A sheet of Sb2SeSTe in P2/m (3 layers) was studied in PBEsol+D3(BJ), where its calculated bandgap equals 0.5 eV. Va_Ge× in A15 Ta₃Ge (Ta-rich limit, 32-atom supercell) was studied in GGA-PBE, where its defect formation energy equals 3.7 eV. As measured, VTa2O6 (P42/mnm) has a = 4.758, c = 9.159 Å (trirutile). Within GGA-PBE, trirutile VTa₂O₆ is found to have a unit-cell parameter a of 4.816 Å and a unit cell dimension c of 9.111 Å. A (112̄0) slab of AlGaNP in P3m1 (8.7 Å slab) was studied in DFT-LDA, where its ionisation energy equals 5.1 eV. A (100) slab of Ni₃Ru in Pmmn (6.2 Å slab) was studied in GGA-PBE (remark: doubtful: it includes the strain energy of another functional's geometry), where its surface formation energy equals 2.3 J/m². Within GGA-PBE, a (110) slab of L10 iron palladium (3.8 Å slab) is found to have an average nearest-neighbor distance of 2.539 Å, a film thickness (nucleus to nucleus) of 1.955 Å and a shortest interatomic distance of 2.490 Å. The (0001) surface of Al2O3 in P3121 (5.5 Å film) was studied in GGA-PBEsol, where its average nearest-neighbor distance equals 1.697 Å, its film thickness (nucleus to nucleus) equals 3.929 Å and its shortest interatomic distance equals 1.670 Å. Within DFT-LDA, the (010) surface of W3GeSi5 in Fmm2 (20.7 Å film) is found to have an electronic DOS in a window of about ±0.2 eV centered on the Fermi energy of 0.397 states/eV per atom. A (110) slab of sodium lanthanum oxide in I4₁/amd (6.8 Å slab) was studied in GGA-PBE, where its calculated bandgap equals 1.9 eV. Within WC, Va_Cd× (site 2 of 3) in Be₃Cd₃S₅Se in P3m1 (36 atoms/cell) (remark: doubtful: the moment doesn't fit the electron count, so bands are partly filled on this k-mesh) is found to have a cell spin magnetic moment of 0.823 Bohr magnetons and a highest spin moment of any atom of 0.163 Bohr magnetons. GaAl4As3Sb2 in Cm was studied in r²SCAN, where its unit-cell parameter a equals 7.198 Å, its b-axis length equals 4.156 Å and its unit cell dimension c equals 17.17 Å. Within GGA-PBE, a (001) slab of cesium triiodide in Pnma (5.0 Å slab) (remark: doubtful: it includes the strain energy of another functional's geometry) is found to have a surface formation energy of 0.1 J/m². Within PET-MAD-S 1.6 (machine-learned potential), CSi5 in Amm2 is found to have a cell volume per atom of 17 Å^3/atom. Within GGA-PBE, an atomically thin sheet of ordered PtSe₁.₅Te₀.₅ in P3m1 (thickness of 3 layers) (remark: doubtful) is found to have a work function φ of 5.1 eV. Within MACE-MPA-0 (machine-learned potential), AlScGa₄N₆ in Cm is found to have a cell volume per atom of 12 Å^3/atom. VNb₂Ta₃N₆ in P321 was studied in GGA-PBEsol, where its electronic DOS in a window of about ±0.4 eV centered on the Fermi energy equals 0.161 states/eV per atom and its alloy formation enthalpy from the P321 parent compounds TaNbN₂ and TaVN₂ equals -1.901 meV atom⁻¹.